Calculated properties

[PET-OMAD-S (machine-learned potential)] Li2YLuPt2Ge2 (P-4m2, No. 115): energy of mixing ΔE_mix (reference states: LiLuPtGe and LiYPtGe, both in space group F-43m) = 0.184 meV per atom